TiTa5 intermetallic in P21/m by r²SCAN -> σ_abs/V for a small spherical nanoparticle in water at λ = 400–700 nm 20 μm²/μm³, σ_abs/V for a small spherical nanoparticle in water at λ = 700–1350 nm 3.3 μm²/μm³
SrPdSbO6 in P312 by r²SCAN -> σ_abs/V for a small spherical nanoparticle in water at λ = 400–700 nm 3.2 μm²/μm³, σ_abs/V for a small spherical nanoparticle in water at λ = 700–1350 nm 5.7 μm²/μm³
MgPtCuAu intermetallic in Pmmm by r²SCAN -> σ_abs/V for a small spherical nanoparticle in water at λ = 400–700 nm 19 μm²/μm³, σ_abs/V for a small spherical nanoparticle in water at λ = 700–1350 nm 3.8 μm²/μm³
Ir5Ga4Al intermetallic in P4/mmm by r²SCAN -> σ_abs/V for a small spherical nanoparticle in water at λ = 400–700 nm 15 μm²/μm³, σ_abs/V for a small spherical nanoparticle in water at λ = 700–1350 nm 6.0 μm²/μm³
Ta2NbMo3 in P4/mmm by r²SCAN -> σ_abs/V for a small spherical nanoparticle in water at λ = 400–700 nm 13 μm²/μm³, σ_abs/V for a small spherical nanoparticle in water at λ = 700–1350 nm 4.0 μm²/μm³
Ca2Pd2AgIn5 in P4/mbm by r²SCAN -> σ_abs/V for a small spherical nanoparticle in water at λ = 400–700 nm 23 μm²/μm³, σ_abs/V for a small spherical nanoparticle in water at λ = 700–1350 nm 3.4 μm²/μm³
CaSn2Bi2 intermetallic in R-3m by r2SCAN+rVV10 -> σ_abs/V for a small spherical nanoparticle in water at λ = 400–700 nm 7.0 μm²/μm³, σ_abs/V for a small spherical nanoparticle in water at λ = 700–1350 nm 2.4 μm²/μm³
SrAg5Al7 intermetallic in Imm2 by r²SCAN -> σ_abs/V for a small spherical nanoparticle in water at λ = 400–700 nm 10 μm²/μm³, σ_abs/V for a small spherical nanoparticle in water at λ = 700–1350 nm 3.6 μm²/μm³
La2Ni4GeP3 in P4mm by r²SCAN -> σ_abs/V for a small spherical nanoparticle in water at λ = 400–700 nm 19 μm²/μm³, σ_abs/V for a small spherical nanoparticle in water at λ = 700–1350 nm 6.4 μm²/μm³
Zr4InC2 (zirconium indium carbide) in R-3m by r²SCAN -> σ_abs/V for a small spherical nanoparticle in water at λ = 400–700 nm 15 μm²/μm³, σ_abs/V for a small spherical nanoparticle in water at λ = 700–1350 nm 6.0 μm²/μm³
Pr2Mo2C3 (praseodymium molybdenum carbide) in P21/c by r²SCAN -> σ_abs/V for a small spherical nanoparticle in water at λ = 400–700 nm 14 μm²/μm³, σ_abs/V for a small spherical nanoparticle in water at λ = 700–1350 nm 5.7 μm²/μm³
CaInSn4 intermetallic in Cmmm by r²SCAN -> σ_abs/V for a small spherical nanoparticle in water at λ = 400–700 nm 8.1 μm²/μm³, σ_abs/V for a small spherical nanoparticle in water at λ = 700–1350 nm 1.9 μm²/μm³
La2IrGe3 in Fmmm by r²SCAN -> σ_abs/V for a small spherical nanoparticle in water at λ = 400–700 nm 13 μm²/μm³, σ_abs/V for a small spherical nanoparticle in water at λ = 700–1350 nm 5.3 μm²/μm³
CuSe in Cmcm by r2SCAN+rVV10 -> σ_abs/V for a small spherical nanoparticle in water at λ = 400–700 nm 20 μm²/μm³, σ_abs/V for a small spherical nanoparticle in water at λ = 700–1350 nm 17 μm²/μm³
ScRhIrZn intermetallic in Pmmm by r²SCAN -> σ_abs/V for a small spherical nanoparticle in water at λ = 400–700 nm 14 μm²/μm³, σ_abs/V for a small spherical nanoparticle in water at λ = 700–1350 nm 7.2 μm²/μm³
La6GaSn intermetallic in P4/mmm by r²SCAN -> σ_abs/V for a small spherical nanoparticle in water at λ = 400–700 nm 17 μm²/μm³, σ_abs/V for a small spherical nanoparticle in water at λ = 700–1350 nm 3.7 μm²/μm³